First-principles data

Task: estimate the r²SCAN result for CoSn (P6/mmm).
Answer: largest atomic moment 1.13 μB, magnetisation 0.00 T, size of the spin polarisation at Fermi level 0.00 % and lead of parallel spins over the best other order -32 meV per magnetic atom

Q: What does phonons alone in r2SCAN, at 300 K give for CuPd$_3$Sc$_4$ (P4/mmm, #123)?
A: The mean free path of electrons at 300 K in r2SCAN is 7.2 nm.

Task: estimate the r²SCAN result for NaLiS (P4/nmm).
Answer: volume 17.4 Å³ per atom

Task: estimate the r²SCAN result for B$_2$CaNiRu (I$\bar{4}$m2, #119).
Answer: volume 13.7 Å³ per atom

Q: What does r2SCAN+U give for Cr$_2$O$_{11}$Sb$_2$ (R32, #155)?
A: The density is 4.16 g/cm³ and the energy above competing phases is 61 meV/atom.

Task: estimate the derived from Berry phases for the Born charges (r2SCAN) result for LaO$_{20}$Zr$_9$ (P1, #1).
Answer: largest principal Born charge of Zr 6.45 e

Q: What does r2SCAN, with independent particles give for AuLa$_4$Rh$_3$ (Pmm2, #25)?
A: The film's extinction coefficient k at 248 nm is 2.36 and the film's refractive index n at 248 nm is 1.59.

In experiments on Ag2CO3 (P21/m), the band gap is 2.5 eV (monoclinic).
Task: estimate the HSE06 result for Ag2CO3 (P21/m).
Answer: calculated band gap 1.88 eV

Q: What does r²SCAN give for the (20-1) surface of SrRhBi (P21/c)?
A: The work function is 3.18 eV.

Q: What does strained cells' stresses (r2SCAN) give for wurtzite-stannite CdCu$_2$Se$_4$Si?
A: The longitudinal modulus, as AMSET was given it is 101 GPa.

Task: estimate the HSE06 result for stannite CdCu$_2$SiTe$_4$ (I$\bar{4}$2m, #121).
Answer: energy of formation -0.31 eV per atom

Q: What does r²SCAN give for Al$_6$LaRh (P4/mmm, #123)?
A: The product of λ and the phonons' mean square energy is 184.9 meV² and the logarithmic mean energy of the phonons that couple in r2SCAN, with any correction for spin-orbit coupling is 17.8 meV.

Task: estimate the r²SCAN result for Ag$_3$O$_6$SbZn$_2$ (R$\bar{3}$c, #167).
Answer: volume 13.1 Å³ per atom

Q: What does r²SCAN give for Aurivillius-phase Bi$_2$O$_9$SrTa$_2$ (311) (Cmc2$_1$, #36)?
A: The surface energy is 1.01 J/m².

Task: estimate the r²SCAN result for Dy4AlS2 (Cmcm).
Answer: shear modulus 41 GPa and Young's modulus 104 GPa

In experiments on Ba5Bi3 (P63/mcm), the density is 6.31 g/cm³ (Mn5Si3 type, X-ray diffraction).
Q: What does r2SCAN+rVV10 give for Ba$_5$Bi$_3$ (P6$_3$/mcm, #193)?
A: The density is 6.18 g/cm³, the energy above competing phases is -42 meV/atom and the cohesive energy is 3.50 eV/atom.

Q: What does r2SCAN, harmonic give for Ag2MgGeO4 (I-4)?
A: The lowest optical phonon at Γ (negative if imaginary) by r2SCAN is 45 cm⁻¹, the highest phonon at Γ without the LO shift by r2SCAN is 771 cm⁻¹, the lowest phonon among the waves that double the cell (negative if imaginary) by r2SCAN is 20 cm⁻¹, the most imaginary phonon (negative, or 0 if there is none) by r2SCAN is 0 cm⁻¹, the top of the phonon spectrum by r2SCAN is 786 cm⁻¹ and the mean phonon frequency by r2SCAN is 318 cm⁻¹.

Task: estimate the r2SCAN+D4 result for S$_4$Se$_2$Ti$_3$ (C2/m, #12).
Answer: energy of formation -1.45 eV per atom

Task: estimate the Ziman's formula (on r2SCAN's electron-phonon coupling, with PBEsol's spin-orbit correction) result for MoTa$_2$Ti (Immm, #71).
Answer: rise of the phonon-limited resistivity with temperature at 300 K in r2SCAN, with any correction for spin-orbit coupling 0.363 % per K

Task: estimate the HSE06 result for Cl$_8$K$_6$Sr (Fm$\bar{3}$m, #225).
Answer: volume 34.2 Å³ per atom

Q: What does r2SCAN0 give for O$_4$Sn$_2$Ti (P4$_2$/mbc, #135)?
A: The energy of formation is -2.20 eV per atom.

Task: estimate the Boltzmann equation in r2SCAN+rVV10 result for Nb2Te9 (P-1).
Answer: share of the lattice thermal conductivity that is tunnelling between modes at 300 K by the Boltzmann equation in r2SCAN 9.41 %, ratio of the best direction's lattice thermal conductivity to the worst's at 300 K by the Boltzmann equation in r2SCAN 5.95, lattice thermal conductivity in its worst direction at 300 K by the Boltzmann equation in r2SCAN 0.27 W/(m K), mean width of the phonons, as a share of their frequency, at 300 K by the Boltzmann equation in r2SCAN 1.93 % and mean lattice thermal conductivity at 300 K by the Boltzmann equation in r2SCAN 0.77 W/(m K)

Task: estimate the r2SCAN+rVV10 result for Tl3CuBr6 (P21/c).
Answer: bulk modulus 29 GPa

Task: estimate the r2SCAN with independent particles and HSE06's gap result for La$_3$O$_6$Y (R$\bar{3}$, #148).
Answer: Abbe number 39.8, spread of the onset of absorption between polarisations 0.25 eV, electronic permittivity by independent particles 3.73, limiting solar efficiency of a film 500 nm thick 0.0 % and absorption coefficient at 589 nm 0.00 per μm